Calculated properties

With hybrid DFT (HSE06), we obtain for CaPtGe (#157) an electronic density of states near the Fermi level (within about 0.4 eV) of 0.338 states/eV per atom.
Calculations on In substituting for Ti in B11 TiAg (P4/nmm) (1 in 16) with SOGGA yield an electronic density of states near the Fermi level (within about 0.4 eV) of 0.608 states/eV per atom.
With r2SCAN+SOC, we obtain for a neutral Ru vacancy (next to 8 Al) in RuCoAl2 (Pmm2) (24-atom cell) an electronic density of states near the Fermi level (within about 0.4 eV) of 0.478 states/eV per atom.
Calculations on a neutral titanium-on-aluminum antisite defect (Ti_Al) (site 2 of 3) in Ti6CuAl5 (#65) (simulation box of 36 atoms) with hybrid DFT (HSE06) yield an electronic density of states near the Fermi level (within about 0.4 eV) of 0.675 states/eV per atom.
With DFT (PBEsol), we obtain for selenium substituting for sulfur (Se_S) (next to 3 Al and 1 Zn) in ZnAl5S8 (#216) (1 out of 32) (remark: doubtful) an electronic density of states near the Fermi level (within about 0.4 eV) of 0.160 states/eV per atom.
Calculations on ZrNi4Ag (#216) with AM05 yield an electronic density of states near the Fermi level (within about 0.4 eV) of 0.785 states/eV per atom.
Calculations on a neutral Nb vacancy (4-fold site) in Nb5Si2P (Fmmm) (32-atom cell) with BEEF-vdW yield an electronic density of states near the Fermi level (within about 0.4 eV) of 0.476 states/eV per atom.
Calculations on La11ZrZn12Sn12 (#162) with SCAN+rVV10 yield an electronic density of states near the Fermi level (within about 0.4 eV) of 0.320 states/eV per atom.
With DFT (r2SCAN), we obtain for Pd5In6 (C2/m) an electronic density of states near the Fermi level (within about 0.4 eV) of 0.325 states/eV per atom.
Calculations on Ta substituting for Y in YIr2 (P63/mmc) (25% Ta) with DFT-LDA yield an electronic density of states near the Fermi level (within about 0.4 eV) of 0.681 states/eV per atom.
With DFT (PBEsol), we obtain for a neutral gallium vacancy (V_Ga) (site 2 of 3) in MnGa6 (#63) (simulation box of 28 atoms) an electronic density of states near the Fermi level (within about 0.4 eV) of 0.455 states/eV per atom, a spin polarization ratio near the Fermi energy of -1.04 %, a total spin magnetic moment of the cell of 0.236 Bohr magnetons and a largest atomic spin magnetic moment of 1.156 Bohr magnetons.
Calculations on V3Cr4W (#229) with DFT (r2SCAN) yield an electronic density of states near the Fermi level (within about 0.4 eV) of 0.801 states/eV per atom and an E_mix (ref. V3W5 and V3Cr5, both Im-3m) of 3.568 meV/atom.
With r2SCAN+D3(BJ), we obtain for germanium substituting for indium (Ge_In) in Bi2Te3-type In2Te3 (1 out of 14) an electronic density of states near the Fermi level (within about 0.4 eV) of 0.306 states/eV per atom.
Calculations on gold substituting for palladium (Au_Pd) in WIr2Pd (#187) (11.1% Au doping, +0.75% biaxial strain in the (0001) plane) with BLYP yield an electronic density of states near the Fermi level (within about 0.4 eV) of 0.677 states/eV per atom.
Calculations on a neutral calcium vacancy (V_Ca) (13-fold site) in Ca9In4N (#2) (simulation box of 28 atoms) with hybrid DFT (HSE06) yield an electronic density of states near the Fermi level (within about 0.4 eV) of 0.502 states/eV per atom.
With r2SCAN+SOC, we obtain for LaScP (#139) an electronic density of states near the Fermi level (within about 0.4 eV) of 1.111 states/eV per atom.